Computed values

| crystal | symmetry | system | method | remark | result |
|---|---|---|---|---|---|
| vanadium aluminum antimonide VAlSb | P3<sub>1</sub>12 | - | PBE | - | electronic DOS in a window of about ±0.4 eV centered on the Fermi energy 0.602 states/eV per atom; spin polarisation near the Fermi level 9.22 %; highest spin moment of any atom 0.454 μ_B |
| scandium bismuth iron oxide ScBiFe<sub>2</sub>O<sub>6</sub> | R3 | - | vdW-DF-cx | not the ground state; doubtful: the average over energy may be far from the value at the Fermi level itself, and can even change the other way | electronic DOS in a window of about ±0.4 eV centered on the Fermi energy 0.316 states/eV per atom; spin polarisation near the Fermi level -11.86 % |
| Al<sub>8</sub>C<sub>3</sub>N<sub>4</sub> | R-3m | V<sub>N</sub><sup>×</sup> (site 2 of 2), 45-atom cell | PBE | - | electronic DOS in a window of about ±0.4 eV centered on the Fermi energy 0.059 states/eV per atom |
| AgCu<sub>5</sub>Sn<sub>2</sub> intermetallic | Amm2 | Li<sub>Cu</sub> (site 1 of 3), 1 in 20 | PBEsol | - | electronic DOS in a window of about ±0.4 eV centered on the Fermi energy 0.260 states/eV per atom |
| vanadium niobium oxide VNbO<sub>4</sub> | Cmmm | - | PBEsol | - | electronic DOS in a window of about ±0.4 eV centered on the Fermi energy 0.538 states/eV per atom; spin polarisation near the Fermi level 76.78 %; highest spin moment of any atom 1.487 μ_B |
| TaMoN2 | P3m1 | neutral Mo vacancy (site 2 of 2), 32-atom cell | PBEsol | - | electronic DOS in a window of about ±0.4 eV centered on the Fermi energy 0.344 states/eV per atom |
| PtSeTe | P3m1 | F<sub>i</sub><sup>×</sup>, 27-atom cell | LDA | - | electronic DOS in a window of about ±0.4 eV centered on the Fermi energy 0.297 states/eV per atom |
| Zr2NbCN2 | Imm2 | Cl substituting for N (site 2 of 2), 1 in 10 | r²SCAN | - | electronic DOS in a window of about ±0.4 eV centered on the Fermi energy 0.344 states/eV per atom |